First-principles data

Formula	Space group	System	Functional	Remark	Mean atomic volume [Å^3/atom]
Li2NbSbO6	R-3, #148	-	r2SCAN+D3(BJ)-ATM	-	10.4
TiAuZn2	Fm-3m	-	HSE06	-	15.3
B20 CoSi	P213	+2.4% uniaxial strain along [110]	GFN1-xTB (tight binding)	-	11.6
ScPtLi2	P4/mmm, #123	pressure: 10 GPa	HSE06	-	15.0
Cs2K2Cu3Ag	Pmm2, #25	-	GGA-PBEsol	-	35.1
InAl4AsPSb3	Cm	-	GGA-PBEsol	-	26.7
CdInAsS	R3m, #160	uniaxial strain ε = +0.75% along [0001]	MACE-MPA-0 (machine-learned potential)	-	28.2
ScMn3Pb2	P-3m1, #164	-	MACE-MPA-0 (machine-learned potential)	not the ground state	19.6
NiGe2	Fm-3m, #225	-	r²SCAN	-	15.3
B3N2P	I-4m2	-	GAM	-	7.7
Ba2GeSiN4	I-4, #82	-	r²SCAN	-	15.1
NaBiHf2O6	R3, #146	-	SevenNet-0 (machine-learned potential)	-	13.6
Y3CdAl3Ge2	P-62m, #189	-	HSE03	-	21.0
TiMo2Si2C5	R3m, #160	(0001) in-plane biaxial strain of +1%	r²SCAN	-	11.9
AuAgSn	F-43m, #216	-	GGA-PBEsol	-	21.7
Be4Se3O	P-43m	+2% uniaxial strain along [110]	GGA-PBEsol	-	14.1